DFT results

At the hybrid DFT (HSE06) level, a Re substitutional on Ga in InGaZnO$_{4}$ (IGZO) (space group #10) (Ga and Zn ordered in rows, charge +3, spin 1/2, about Cs symmetry, nucleus: O with 1 Re at 1.81 Å and 2 Zn at 2.11 to 2.12 Å, 1.81 Å from the atom with the most spin) shows a smallest-magnitude principal value of the ¹⁷O hyperfine tensor of 11.1 MHz, an intermediate-magnitude principal value of the ¹⁷O hyperfine tensor of 12.7 MHz, a ¹⁷O A-tensor eigenvalue of largest magnitude of -53.8 MHz and a core correction A$_{1c}$ to the ¹⁷O Fermi-contact hyperfine coupling of 15.3 MHz.

At the HSE06 at r2SCAN's lattice level, a P substitutional on Si next to a vacant Si site in low quartz (silica) (charge -3, C1 symmetry, local vibrational mode: the highest of 2 found about its light atoms, mainly a stretch of O-P) (remark: its lab check passed, but had no case like this; further local modes may be missing) shows a harm. freq. of 1365 1/cm.

According to optB88-vdW//r2SCAN+rVV10, the reaction [C6H13S]* + RuO4 → [C6H13S]ORuO3* at a full inhibitor layer of hexanethiol (bound by HexSH → C6H13S* + ½ H2; 5.7 per nm²) on clean (0001) facet of Ru (surface cell area 1.57 nm²) (remark: not checked against measurements; the top may be a constrained point on the way into the layer) has a ΔE‡ relative to the separated reactants of -0.19 eV.

According to rev-vdW-DF2, an ordered monolayer of the phosphonic acid C12H27O3P (R-PO(OH)2 → RPO3H* + H*, R = dodecyl, H* on a surface anion) on HfO$_{2}$(001) (monoclinic, clean surface) (3.79 molecules/nm², 1 per cell) (remark: this kind of calculation missed its lab check; includes a rearrangement of the surface) has a film thickness from the topmost atom of the uncoated substrate to the topmost atom of the monolayer, ignoring hydrogen of 12.1 Å.